[r2SCAN] CaZrS3 (Pnma), at a temperature of 600 K: frequency below which heat is carried (50%) = 61 cm-1, frequency below which heat is carried (90%) = 189 cm-1